First-principles data

- loss of one I atom from adsorbed BI$_3$ to the Mo(321) surface, leaving BI$_2$* and I*: optB88-vdW//rev-vdW-DF2 (remark: the same calculation in rev-vdW-DF2 missed its lab check; the saddle is mainly another motion than the bond's breaking; a reactant or product has no intact minimum; further bonds break past the saddle) TS energy vs. gas-phase reactant -2.13 eV
- reaction Ru(PhEt)(chd)* → Ru(cyclo[C(CH2CH2)CHCHCHCHCH])(chd)* + H* on Ru(10-15) precovered with 1.2 PhEt per nm², 1.69 nm² cell, PhEt: ethylbenzene, chd: 1,3-cyclohexadiene: RPBE//rev-vdW-DF2 TS energy vs. gas-phase reactant -0.36 eV, coverage-induced shift of the transition-state energy from its clean-surface value, both relative to the gas phase 1.44 eV